{"formula": "monoclinic HfO2", "case": "substitutional zirconium impurity at the hafnium site complexed with a substitutional strontium impurity at the hafnium site, -1 charge state, S = 1/2, symmetry close to C1", "xc": "HSE", "N↑ − N↓ summed over all Hf atoms [electrons]": -0.03, "N↑ − N↓ summed over all O atoms [electrons]": 1.01, "N↑ − N↓ summed over all Sr atoms [electrons]": 0.02, "N↑ − N↓ summed over all Zr atoms [electrons]": 0.00}